Computed values

Calculations on Cu2Pt7 (P-31m, trigonal) with r²SCAN yield a lattice constant a of 4.740 Å and a lattice constant c of 6.741 Å.
With optB86b-vdW, we obtain for an isolated sheet of WAg2Se4 (I-42m, tetragonal) (1L nanosheet) (remark: doubtful: it includes the strain energy of another functional's geometry) a formation energy from the elements of -0.03 eV atom⁻¹.